With RPBE on rescaled rev-vdW-DF2 geometries, we obtain for interstitial P in the Ir(100) subsurface (1.7 P/nm², most stable site at a depth of 2.15–4.3 Å) (remark: the same calculation in rev-vdW-DF2 missed its lab check on pure metals; the real surface reconstructs, unlike this one; a host atom moved far off its site; reference state: not fully relaxed) an energy relative to the adsorbed state P* of 4.32 eV.